First-principles data

## monoclinic BST50 (BaSrTi2O6) in Cm, #8
r2SCAN with spin-orbit coupling results
energy gap from the r2SCAN meta-GGA with spin-orbit interaction: 2.51 eV
measured: Ba0.5Sr0.5TiO3 (alloy, Pm-3m): optical gap = 3.2 eV (film, spin-coated at 8000 rpm on Si(100), annealed 850 C, reflectance Tauc plot)